Computed values

Pt (Fm-3m); DFT (r2SCAN); ħω_p (intraband, unscreened) 8.86 eV; Q_LSP (−ε′/ε″) at 633 nm 1.2; αs (opaque sample) 19 %; visible light transmittance of a 10 nm film 17 %; mean imaginary dielectric constant ε₂ due to interband transitions at wavelengths of 800 to 2500 nm 52; vs measured: plasma energy 5.15 eV (fcc, optical)
C22H12MnO8 (P-1); r2SCAN+rVV10; formation energy -0.41 eV/atom
Al2InNaBr8 (P-3m1); r2SCAN+rVV10; volume per atom 36.9 Å³ per atom
In4Rh2LaCa (Amm2); DFT (r2SCAN); plasma frequency 3.79 eV; rms electron group velocity at EF 5.54 ×10⁵ m/s; ρλ 19.7 ×10⁻¹⁶ Ω m²; minimum plasma frequency 3.45 eV; largest intraband plasma frequency 4.18 eV; product of bulk resistivity and mean free path (ρ0λ) along the optimal axis 15.8 ×10⁻¹⁶ Ω m²
Ca2HfTaP4 (P2/m); DFT (r2SCAN); plasma frequency 3.70 eV; rms electron group velocity at EF 6.19 ×10⁵ m/s; ρλ 22.9 ×10⁻¹⁶ Ω m²; minimum plasma frequency 2.63 eV; largest intraband plasma frequency 4.35 eV; product of bulk resistivity and mean free path (ρ0λ) along the optimal axis 16.9 ×10⁻¹⁶ Ω m²
C4H10O3S (P21/c); r2SCAN+rVV10; CB effective mass me* at 8° from the a* direction 1.0 m₀; effective electron mass in the b direction 2.8 m₀; electron effective mass along a direction 8° from [001] 3.1 m₀
CsSiF5 (Imm2); DFT (r2SCAN); ⟨q_Bader⟩(Cs) 0.97 e; ⟨q_Bader⟩(Si) 3.40 e; ⟨q_Bader⟩(F) -0.87 e
GaNi6As (P4/mmm); DFT (r2SCAN); mean Ni Bader volume 10.7 Å³; mean Ga Bader volume 11.0 Å³; mean As Bader volume 13.7 Å³
V3NiAl (P21/m); DFT (r2SCAN); 3d-projected electron count per V site in the occupied bands 4.0; occupied V 3d band centre relative to EF -1.74 eV; 3d-projected electron count per Ni site in the occupied bands 8.8; occupied Ni 3d band centre relative to EF -2.52 eV; 3p-projected electron count per Al site in the occupied bands 2.7; occupied Al 3p band centre relative to EF -3.19 eV
ZrNiAl2 (Pnma); DFT (r2SCAN); Fermi-level density of states 0.30 per eV per atom
Rb3K3HgBr8 (R-3m); r2SCAN+rVV10; ab-plane hole mass 8.3 m₀; m*h,∥c 14 m₀
Cm3AsSe2 (Immm); r2SCAN+rVV10; Cm spin moment magnitude (with SOC) 6.59 μ_B
C4H7GaO8 (Ibam); r2SCAN+rVV10 shifted to the HSE06 gap; refractive index for 589 nm light polarised parallel to the a-axis 1.62; refractive index for 589 nm light polarised parallel to the b-axis 1.60; c-axis refractive index at 589 nm 1.55
CuZn(SeO3)2 (P21/c); DFT (r2SCAN); elastic tensor component C44 46.0 GPa; elastic tensor component C55 54.1 GPa; elastic tensor component C66 31.3 GPa; elastic tensor component C15 -9.3 GPa; elastic tensor component C25 1.4 GPa; elastic tensor component C35 -15.5 GPa
RbLiCu2(SO4)2(OH)·H2O (Cm); r2SCAN+U; magnetic moment 0.05 Bohr magnetons per atom
Ba2SrRuO6 (Fm-3m); DFT (r2SCAN); ħω_p (intraband, unscreened) 1.26 eV; ħω of the lowest plasmon 0.67 eV; transparency window width above the plasmon energy 0.85 eV; αs (opaque sample) 80 %; visible light transmittance of a 10 nm film 68 %; mean imaginary dielectric constant ε₂ due to interband transitions at wavelengths of 800 to 2500 nm 0.43